First-principles data

bare Cu(111), reaction [C6H6N]* + SiH(NMe2)3 → NMe2* + [C6H6N]SiH(NMe2)2 (SiH(NMe2)3 = tris(dimethylamino)silane) at a full inhibitor layer of aniline (bound by aniline → C6H6N* + ½ H2; 5.4 per nm²), 1.48 nm² cell, gas at 10 Pa; transition-state theory on rev-vdW-DF2//r2SCAN+rVV10 (remark: not checked against measurements; a higher saddle may lie on the way; a surface atom is drawn up, over an unknown barrier; an inhibitor lifts off the surface, over an unknown barrier; from a constrained structure, not a true saddle; with estimated vibrations); log10(r_net / s⁻¹) per site at 150 °C, competing reactions neglected -20.6; log10(r_net / s⁻¹) per site at 250 °C, competing reactions neglected -17.1; log10(r_net / s⁻¹) per site at 350 °C, competing reactions neglected -14.7
hydroxylated monoclinic ZrO2(-111), with 4.5 bridging OH per nm², carrying the product of O-H* + Mo(MeCp)(CO)2(NO) → O-Mo(CO)2(NO)* + MeCpH, reaction Mo(CO)2(NO)* + H2 → Mo(CO)(NO)(H2)* + CO (with further changes of bonds, with the co-reactant's H-H bond parted), 10 Pa gas pressure, 1.33 nm² cell; transition-state theory on HSE06-D3(BJ)//r2SCAN+rVV10 (remark: not checked against measurements; other bonds change too; the reference surface relaxed to a lower form); log10(r_net / s⁻¹) per site at 150 °C, competing reactions neglected -7.1; log10(r_net / s⁻¹) per site at 250 °C, competing reactions neglected -5.1; log10(r_net / s⁻¹) per site at 350 °C, competing reactions neglected -3.8; log10(r_net / s⁻¹) per site at 450 °C, competing reactions neglected -2.9
clean NiAl(110), reaction BuSH → SH* + C4H9* (BuSH = butanethiol), 10 Pa gas pressure, 0.92 nm² cell; transition-state theory on optB88-vdW//r2SCAN+rVV10 (remark: r2SCAN+rVV10 missed its lab check on sticking probabilities; the product can fall back, so it assumes a further step that takes 1 s; with estimated vibrations); log10(r_net / s⁻¹) per site at 150 °C, competing reactions neglected -4.3; log10(r_net / s⁻¹) per site at 250 °C, competing reactions neglected -5.1; log10(r_net / s⁻¹) per site at 350 °C, competing reactions neglected -6.4; log10(r_net / s⁻¹) per site at 450 °C, competing reactions neglected -7.4
amorphous MoO3 with 4.1 OH per nm² (a model of molybdenum's native oxide), carrying the product of Ru(cymene)(chd) → Ru(cymene)* + chd, reaction Ru(cymene)* + H2 → Ru(H2)* + cymene, 10 Pa gas pressure, 1.46 nm² cell; transition-state theory on optB88-vdW//r2SCAN+rVV10 (remark: not checked against measurements; a lower path may exist; a structure isn't fully relaxed; from a constrained structure, not a true saddle; includes a rearrangement of the surface; its electronic state is in doubt; one patch of a glass that a learned potential made; the precursor's own reaction is doubtful; with estimated vibrations); log10(r_net / s⁻¹) per site at 150 °C, competing reactions neglected -8.8; log10(r_net / s⁻¹) per site at 250 °C, competing reactions neglected -6.0; log10(r_net / s⁻¹) per site at 350 °C, competing reactions neglected -4.3; log10(r_net / s⁻¹) per site at 450 °C, competing reactions neglected -3.1
amorphous HfO2 film surface with an areal OH density of 6.7/nm², reaction O-H* + ZrCl4 → O-ZrCl3* + HCl at a full inhibitor layer of butanethiol (bound by BuSH + OH* → C4H9S* + H2O; 3.3 per nm²), less one molecule per cell,, 10 Pa gas pressure, 1.19 nm² cell; transition-state theory on rev-vdW-DF2//r2SCAN+rVV10 (remark: not checked against measurements; an unconfirmed saddle; one patch of a glass that a learned potential made; the separated products may be too high; with estimated vibrations); log10(r_net / s⁻¹) per site at 150 °C, competing reactions neglected 2.3; log10(r_net / s⁻¹) per site at 250 °C, competing reactions neglected 3.6; log10(r_net / s⁻¹) per site at 350 °C, competing reactions neglected 2.9
clean TiN(100), reaction [C6H6N]* + Ru(acac)2(CO)2 → [C6H6N]Ru(acac)2(CO)* + CO (Ru(acac)2(CO)2 = bis(acetylacetonato)dicarbonylruthenium) at a full inhibitor layer of aniline (bound by aniline → C6H6N* + ½ H2; 4.5 per nm²), less one molecule per cell,, 10 Pa gas pressure, 1.78 nm² cell; transition-state theory on r2SCAN+rVV10 (remark: not checked against measurements; with estimated vibrations); log10(r_net / s⁻¹) per site at 150 °C, competing reactions neglected -26.7; log10(r_net / s⁻¹) per site at 250 °C, competing reactions neglected -22.6; log10(r_net / s⁻¹) per site at 350 °C, competing reactions neglected -19.8
bare W(110), reaction Hf(NMe2)4 → C8H23HfN4* + H* (by C-H scission; Hf(NMe2)4 = tetrakis(dimethylamido)hafnium) at a full inhibitor layer of (3-aminopropyl)triethoxysilane (bound by APTES → SiC7H18NO2* + C2H5O*; 1.3 per nm²), 1.48 nm² cell, gas at 10 Pa; transition-state theory on rev-vdW-DF2//r2SCAN+rVV10 (remark: not checked against measurements; a product has no bond to the surface, and might desorb; assumes that the H is carried off; its electronic state is in doubt; the reference layer relaxed to a lower form; with estimated vibrations); log10(r_net / s⁻¹) per site at 150 °C, competing reactions neglected -21.1; log10(r_net / s⁻¹) per site at 250 °C, competing reactions neglected -18.4; log10(r_net / s⁻¹) per site at 350 °C, competing reactions neglected -16.5
clean RuO2(110), reaction HfCl4 → HfCl3* + Cl* at a full inhibitor layer of aniline (bound by aniline → C6H6N* + H*; 1.7 per nm²), 10 Pa gas pressure, 1.18 nm² cell; transition-state theory on rev-vdW-DF2//r2SCAN+rVV10 (remark: not checked against measurements; an unconfirmed saddle; its electronic state is in doubt; r2SCAN+rVV10's magnetism here may be an artefact; the inhibitors move aside, over an unknown barrier; the product can fall back, so it assumes a further step that takes 1 s; with estimated vibrations); log10(r_net / s⁻¹) per site at 150 °C, competing reactions neglected 2.7; log10(r_net / s⁻¹) per site at 250 °C, competing reactions neglected 2.2; log10(r_net / s⁻¹) per site at 350 °C, competing reactions neglected 1.9
clean Ru(0001), reaction [C12H28NSi]* + HfCl4 → Cl* + [C12H28NSi]HfCl3* at a full inhibitor layer of (dimethylamino)dimethyl(octyl)silane (bound by SiMe2(nOct)(NMe2) → SiC12H28N* + ½ H2; 1.9 per nm²), 10 Pa gas pressure, 1.57 nm² cell; transition-state theory on rev-vdW-DF2//r2SCAN+rVV10 (remark: not checked against measurements; an unconfirmed saddle; the product can fall back, so it assumes a further step that takes 1 s; with estimated vibrations); log10(r_net / s⁻¹) per site at 150 °C, competing reactions neglected -17.2; log10(r_net / s⁻¹) per site at 250 °C, competing reactions neglected -16.5; log10(r_net / s⁻¹) per site at 350 °C, competing reactions neglected -16.1
hexagonal La2O3(0001) surface with a hydroxyl density of 10.0 OH/nm², reaction Ru(tmm)(CO)3 → Ru(tmm)(CO)2* + CO (Ru(tmm)(CO)3 = tricarbonyl(trimethylenemethane)ruthenium) at a full inhibitor layer of butanethiol (bound by BuSH + OH* → C4H9S* + H2O; 5.8 per nm²), 10 Pa gas pressure, 1.20 nm² cell; transition-state theory on r2SCAN+rVV10 (remark: not checked against measurements; from a constrained structure, not a true saddle; the final products' energy is unknown; the slab has a lower form; the surface has many forms, and lower ones may exist; with estimated vibrations); log10(r_net / s⁻¹) per site at 150 °C, competing reactions neglected -94.0; log10(r_net / s⁻¹) per site at 250 °C, competing reactions neglected -76.3; log10(r_net / s⁻¹) per site at 350 °C, competing reactions neglected -64.2
Si(100)-(2×1), with one Cl on each dimer atom, reaction Cl* + Si3H8 → H* + SiH(SiH3)2Cl, 1.18 nm² cell, gas at 10 Pa; transition-state theory on rev-vdW-DF2//r2SCAN+rVV10 (remark: this method missed its lab check on sticking probabilities; with estimated vibrations); log10(r_net / s⁻¹) per site at 150 °C, competing reactions neglected -15.8; log10(r_net / s⁻¹) per site at 250 °C, competing reactions neglected -12.9; log10(r_net / s⁻¹) per site at 350 °C, competing reactions neglected -10.9; log10(r_net / s⁻¹) per site at 450 °C, competing reactions neglected -9.5
a-TiO2/O-Mo(PhEt)(PhEt·H)* with 4.1 OH nm⁻², formed via O-H* + Mo(PhEt)2 → O-Mo(PhEt)(PhEt·H)*, reaction Mo(PhEt)(PhEt·H)* + H2 → MoH(PhEt)* + PhEt·H2, 10 Pa gas pressure, 1.46 nm² cell; transition-state theory on rev-vdW-DF2//r2SCAN+rVV10 (remark: not checked against measurements; a lower path may exist; one patch of a glass that a learned potential made; other bonds change too; the precursor's own reaction is doubtful); log10(r_net / s⁻¹) per site at 150 °C, competing reactions neglected -7.8; log10(r_net / s⁻¹) per site at 250 °C, competing reactions neglected -4.9; log10(r_net / s⁻¹) per site at 350 °C, competing reactions neglected -3.3; log10(r_net / s⁻¹) per site at 450 °C, competing reactions neglected -2.4
amorphous SiO2 film surface with an areal OH density of 4.1/nm², reaction O-H* + CoCp(CO)2 → O-Co(CO)2* + CpH (CoCp(CO)2 = dicarbonyl(cyclopentadienyl)cobalt) at a full inhibitor layer of acetic acid (bound by AcOH + OH* → C2H3O2* + H2O; 3.4 per nm²), 10 Pa gas pressure, 1.45 nm² cell; transition-state theory on optB88-vdW//r2SCAN+rVV10 (remark: not checked against measurements; from a constrained structure, not a true saddle; one patch of a glass that a learned potential made; the slab has a lower form; with estimated vibrations); log10(r_net / s⁻¹) per site at 150 °C, competing reactions neglected -23.0; log10(r_net / s⁻¹) per site at 250 °C, competing reactions neglected -18.7; log10(r_net / s⁻¹) per site at 350 °C, competing reactions neglected -15.7
Ge(100)-(2×1) with H-Ge-Ge-H surface dimers (one H per dimer atom), reaction MoOCl4 → MoOCl3* + Cl*, 10 Pa gas pressure, 1.28 nm² cell; transition-state theory on r2SCAN+rVV10 (remark: this method missed its lab check on sticking probabilities; an electron probably moves on adsorption; the product can fall back, so it assumes a further step that takes 1 s; the saddle may be that of another motion; with estimated vibrations); log10(r_net / s⁻¹) per site at 150 °C, competing reactions neglected -12.5; log10(r_net / s⁻¹) per site at 250 °C, competing reactions neglected -12.6; log10(r_net / s⁻¹) per site at 350 °C, competing reactions neglected -12.6; log10(r_net / s⁻¹) per site at 450 °C, competing reactions neglected -12.7
beta-Si3N4 (0001) with 6.0 OH and 6.0 NH groups per nm², reaction N-H* + Mo(PhEt)2 → N-Mo(PhEt)(PhEt·H)* (Mo(PhEt)2 = bis(ethylbenzene)molybdenum), 10 Pa gas pressure, 1.50 nm² cell; transition-state theory on rev-vdW-DF2//r2SCAN+rVV10 (remark: this method missed its lab check on sticking probabilities; a lower path may exist; a structure isn't fully relaxed; its electronic state is in doubt; the path runs on past a lower product; the product can fall back, so it assumes a further step that takes 1 s; the slab has a lower form; with estimated vibrations); log10(r_net / s⁻¹) per site at 150 °C, competing reactions neglected -62.6; log10(r_net / s⁻¹) per site at 250 °C, competing reactions neglected -53.5; log10(r_net / s⁻¹) per site at 350 °C, competing reactions neglected -47.4; log10(r_net / s⁻¹) per site at 450 °C, competing reactions neglected -42.9
wurtzite CoO(0001) with 5.7 bridging OH per nm² (a model of cobalt's native oxide), reaction [C6H6N]* + Ru(tmm)(CO)3 → [C6H6N]Ru(tmm)(CO)2* + CO (Ru(tmm)(CO)3 = tricarbonyl(trimethylenemethane)ruthenium) at a full inhibitor layer of aniline (bound by aniline + OH* → C6H6N* + H2O; 3.6 per nm²), less one molecule per cell,, 1.40 nm² cell, gas at 10 Pa; transition-state theory on r2SCAN+rVV10 (remark: not checked against measurements; a higher saddle may lie on the way; from a constrained structure, not a true saddle; other bonds change too; the constraint may raise the top; with estimated vibrations); log10(r_net / s⁻¹) per site at 150 °C, competing reactions neglected -36.8; log10(r_net / s⁻¹) per site at 250 °C, competing reactions neglected -30.1; log10(r_net / s⁻¹) per site at 350 °C, competing reactions neglected -25.5